## ZrTiGe2O8 (space group Immm), at 2.5 GPa
rev-vdW-DF2+U results
V/N: 11 Å³ per atom

## Ba2SrCaS4 (space group P2/m)
DFT-r2SCAN results
lowest ω_opt(Γ) (< 0 if imaginary): 69.83 cm-1
relative permittivity ε_r (electronic contribution, averaged over directions): 4.461
long-wavelength refractive index n_∞ averaged over polarisation directions: 2.112

## La2PtGa3 (space group Imm2)
DFT-PBEsol results
bulk modulus: 83 GPa

## NbRh2Zn (space group Fm-3m)
DFT-PBEsol results
density of states within about 0.2 eV of the Fermi energy: 0.774 states/eV per atom
average Fermi velocity: 2.729 10⁵ m/s
direction-averaged Drude plasma frequency: 3.468 eV
directionally averaged resistivity–mean free path product: 12.72 10⁻¹⁶ Ω m²

## Ag2Ni3As (space group R-3m)
DFT-HSE06 results
remark: doubtful: it includes the strain energy of another functional's geometry
heat of formation: 0.0 eV per atom

## ordered Sc0.75Al0.25N (space group R-3m), +1% biaxial strain in the (0001) plane
DFT-PBEsol results
lattice strain perpendicular to the (0001) planes: -0.415 %

## K2PtP2 (space group Cmcm)
revM06 results
calculated band gap E_g: 2.9 eV

## GaN (space group R3m), on the lattice of AlN
PBE0+SOC results
calculated band gap E_g: 4.4 eV
experimental value: unstrained GaN (cubic): band gap 3.28 eV (direct, extrapolated to 0 K)

## NbPt3 (space group Pm-3m)
DFT-PBEsol results
lowest ω_opt(Γ) (< 0 if imaginary): 106.6 cm-1

## Sc2CuPd (space group Fm-3m), on the lattice of Sc2PtPd
DFT-HSE06 results
remark: without LO-TO splitting
maximum zone-center phonon frequency (no LO-TO splitting): 244 cm-1

## MgMn3STe3 (space group C2)
PET-OMat-S (machine-learned potential) results
remark: doubtful
heat of formation: -0.4 eV per atom

## CaIn2Ge2 (space group C2/m)
DFT-PBEsol results
V/N: 24 Å³ per atom